Calculated properties

clean W(110), C atom (in C12H30MoN4; bonded to 3 H and N; one of 4 alike) of reacted Mo(NtBu)2(NMe2)2 (split into C10H24MoN3 (on W) and C2H6N (on W)), θ = 0.67 nm⁻² / r²SCAN ΔSCF on r²SCAN+rVV10 geometries (remark: not checked against measurements; other products may be lower) / core-level C 1s binding-energy shift (relative to C bonded to 3 H and N in gaseous Mo(NtBu)2(NMe2)2, after adding the adsorbate-free surface's work function) -0.69 eV / initial-state part of the C 1s shift (relative to C bonded to 3 H and N in gaseous Mo(NtBu)2(NMe2)2, after adding the adsorbate-free surface's work function) 1.48 eV / final-state (screening) part of the C 1s shift (relative to C bonded to 3 H and N in gaseous Mo(NtBu)2(NMe2)2, after adding the adsorbate-free surface's work function) -2.17 eV
chlorine-passivated Si0.5Ge0.5(100)-2×1 surface (one Cl on each dimer atom), C atom (in CH3In; bonded to 3 H and In) of reacted InMe3 (split into CH3ClIn (with Cl from the slab, on Si) and C2H6 (with no bond to the surface)), θ = 0.82 nm⁻² / PBEsol ΔSCF on r²SCAN+rVV10 geometries (remark: not checked against measurements; one random arrangement of the alloy; other products may be lower) / C 1s XPS chemical shift vs. gas-phase In(CH3)3 (C bonded to 3 H and In) -0.63 eV
hydroxylated monoclinic HfO2(-111), with 2.3 terminal OH and 2.3 bridging OH per nm², C atom (in C8H19N2OW; bonded to 3 H and C; one of 6 alike) of the adsorbed product of the step O-W(NtBu)2(NMe2)* + H2O → O-W(NtBu)2(OH)* + HNMe2 (earlier: W(NtBu)2(NMe2)2 binds at O-H and loses NMe2 as HNMe2), coverage 0.76 per nm² / r²SCAN ΔSCF on r²SCAN+rVV10 geometries (remark: not checked against measurements; the product may have lower forms) / core-level C 1s binding-energy shift (relative to C bonded to 3 H and C in gaseous W(NtBu)2(NMe2)2) -0.06 eV / initial-state part of the C 1s shift (relative to C bonded to 3 H and C in gaseous W(NtBu)2(NMe2)2) 0.75 eV / final-state (screening) part of the C 1s shift (relative to C bonded to 3 H and C in gaseous W(NtBu)2(NMe2)2) -0.81 eV
clean Ir(111), C atom (in CO; bonded to O, and to 3 Ir of the surface) of the adsorbed product of the step CCTBA → CO* + C11H10Co2O5* (CCTBA dissociates at its Co-C bond), θ = 0.98 nm⁻² / PBEsol ΔSCF on r²SCAN+rVV10 geometries (remark: not checked against measurements; the product may have lower forms) / core-level C 1s binding-energy shift (relative to C bonded to O and Co in gaseous CCTBA, a mean over 6 such atoms, after adding the adsorbate-free surface's work function) -2.00 eV
hydroxylated anatase TiO2(001), with 4.7 terminal OH per nm², C atom (bonded to 2 H and 2 C; one of 2 alike) of intact adsorbed butanal, coverage 0.78 per nm² / r²SCAN ΔSCF on r²SCAN+rVV10 geometries (remark: not checked against measurements; the real surface's full reconstruction is left out; at best metastable, as a reacted form is lower; a bond of the surface opens) / core-level C 1s binding-energy shift (relative to C bonded to 2 H and 2 C in gaseous butanal, a mean over 2 such atoms) -0.40 eV / initial-state part of the C 1s shift (relative to C bonded to 2 H and 2 C in gaseous butanal, a mean over 2 such atoms) 0.82 eV / final-state (screening) part of the C 1s shift (relative to C bonded to 2 H and 2 C in gaseous butanal, a mean over 2 such atoms) -1.22 eV
bare C54-TiSi2(001), C atom (bonded to H, 2 C and Ru; one of 3 alike) of intact adsorbed RuCp2, coverage 0.64 per nm² / PBEsol ΔSCF on r²SCAN+rVV10 geometries (remark: not checked against measurements; the thin slab distorts; the surface is metastable, as it has a lower form; partly dissociated, with a bond stretched by over 18%; a bond of the surface opens) / C 1s core-level shift relative to C bonded to H, 2 C and Ru in gas-phase RuCp2 (adsorbate-free surface's work function added) -2.09 eV
bare RuAl(110) surface, C atom (bonded to H, 2 C and Pt, and to Al of the surface) of intact adsorbed Pt(MeCp)Me3, θ = 1.00 nm⁻² / r²SCAN ΔSCF on r²SCAN+rVV10 geometries (remark: not checked against measurements; partly dissociated, with a bond stretched by over 18%; at best metastable, as a reacted form is lower) / core-level C 1s binding-energy shift (relative to C bonded to H, 2 C and Pt in gaseous Pt(MeCp)Me3, 1.42, 1.43 and 2.33 Å from its heavy neighbours, after adding the adsorbate-free surface's work function) -1.62 eV / initial-state part of the C 1s shift (relative to C bonded to H, 2 C and Pt in gaseous Pt(MeCp)Me3, 1.42, 1.43 and 2.33 Å from its heavy neighbours, after adding the adsorbate-free surface's work function) 0.79 eV / final-state (screening) part of the C 1s shift (relative to C bonded to H, 2 C and Pt in gaseous Pt(MeCp)Me3, 1.42, 1.43 and 2.33 Å from its heavy neighbours, after adding the adsorbate-free surface's work function) -2.41 eV
bare Rh(111), C atom (in C8H13Pt; bonded to H, 2 C and Pt; one of 4 alike) of the adsorbed product of the step Pt(MeCp)Me3 → Pt(MeCp)Me2* + Me*, coverage 1.01 per nm² / RPBE ΔSCF on r²SCAN+rVV10 geometries (remark: not checked against measurements; the product may have lower forms; a charge-transfer final state, so the main line may lie higher) / core-level C 1s binding-energy shift (relative to C bonded to H, 2 C and Pt in gaseous Pt(MeCp)Me3, C-C 1.43 Å, C-Pt 2.33 Å, after adding the adsorbate-free surface's work function) -0.81 eV
pristine β-Si3N4(0001), C atom (bonded to O and Mo, and to N of the surface; one of 2 alike) of intact adsorbed Mo(CO)6, θ = 0.67 nm⁻² / PBEsol ΔSCF on r²SCAN+rVV10 geometries (remark: not checked against measurements; the surface is metastable, as it has a lower form; at best metastable, as a reacted form is lower; less sure, as electrons probably drifted into a level that the hole pulls down) / core-level C 1s binding-energy shift relative to C bonded to O and Mo in gaseous hexacarbonylmolybdenum -0.91 eV
Al2O3 (amorphous, 7.2 surface OH per nm²), C atom (bonded to 3 H and C; 2.6 Å above the adsorbate-free surface's top heavy atom) of intact adsorbed Zr(NEtMe)4, θ = 0.45 nm⁻² / PBEsol ΔSCF on r²SCAN+rVV10 geometries (remark: not checked against measurements; one small patch, and a learned potential made the glass; the surface is metastable, as it has a lower form; at best metastable, as a reacted form is lower; a bond of the surface opens) / ΔBE(C 1s) relative to the C bonded to 3 H and C in gaseous tetrakis(ethylmethylamino)zirconium -0.39 eV
bare TiN(100) surface, C atom (in C4H10N; bonded to 2 H, N and C; one of 2 alike) of the adsorbed product of the step SiH2(NEt2)2 → SiH2(NEt2)* + NEt2*, θ = 0.86 nm⁻² / RPBE ΔSCF on r²SCAN+rVV10 geometries (remark: not checked against measurements; the program warned about the relaxation's electronic state; the product may have lower forms; the hole is probably overscreened in this small cell) / core-level C 1s binding-energy shift (relative to C bonded to 2 H, N and C in gaseous SiH2(NEt2)2, after adding the adsorbate-free surface's work function) -2.21 eV
distorted, bare (100) slab of cubic TaN, C atom (bonded to N and 3 C; one of 2 alike) of intact adsorbed SiH2(NHtBu)2, θ = 0.65 nm⁻² / RPBE ΔSCF on r²SCAN+rVV10 geometries (remark: not checked against measurements; the thin slab distorts; the surface is metastable, as it has a lower form; the slab is probably too thin, so it may be 0.4 eV off; the hole is probably overscreened in this small cell) / core-level C 1s binding-energy shift (relative to C bonded to N and 3 C in gaseous SiH2(NHtBu)2, after adding the adsorbate-free surface's work function) -0.60 eV
m-HfO2(001) between two Ti3AlC(001) contacts, C atom (bonded to 1 Si at 1.99 Å and 5 Ti at 2.01 to 2.10 Å; bonded to the added Si; 2.0 Å into the electrode from the electrode's outer plane) at Si on Ti's site (in the electrode's outer plane) in a stack / LAK ΔSCF on r²SCAN geometries (remark: atoms' shifts narrowly missed their lab check; one small model of the interface; atoms move off their sites; the stack's own moments are left out) / C 1s core-level shift relative to the same atom in the defect-free structure 0.37 eV
(101) face of alpha-cristobalite (SiO2) bearing 4.9 fluorine atoms per square nanometer, C atom (in C2H6N; bonded to 3 H and N; one of 2 alike) of reacted ZrCp(NMe2)3 (split into C9H17FN2Zr (with F from the slab, with no bond to the surface) and C2H6N (on Si)), θ = 0.61 nm⁻² / HSE06 ΔSCF on r²SCAN+rVV10 geometries (remark: not checked against measurements; other products may be lower) / C 1s core-level shift (CLS) referenced to C with 3 H and one N as bonded neighbors in an isolated ZrCp(NMe2)3 molecule 0.46 eV
(2×1)-reconstructed bare diamond(100) surface with unbuckled dimers, C atom (in C2H3O2; bonded to 2 O and C, and to C of the surface) of reacted acetic acid (split into C2H3O2 (on C) and H (on C)), θ = 0.99 nm⁻² / HSE06 ΔSCF on r²SCAN+rVV10 geometries (remark: not checked against measurements; other products may be lower) / C 1s core-level shift with respect to C bound to 2 O and another C in gaseous AcOH -2.15 eV
clean monoclinic ZrO2(-111) surface, C atom (in CH3O; bonded to 3 H and O) of reacted SiMe3(OMe) (split into C3H9Si (on O) and CH3O (on Zr)), θ = 0.75 nm⁻² / PBEsol ΔSCF on r²SCAN+rVV10 geometries (remark: not checked against measurements; other products may be lower) / ΔE_B(C 1s) relative to C bonded to 3 H and O in the free SiMe3(OMe) molecule -1.05 eV